DFT results

crystal	space group	functional	heat of formation [eV per atom]
monoclinic BaSrLa2Au4Sn4	C2/m	BEEF-vdW	-0.75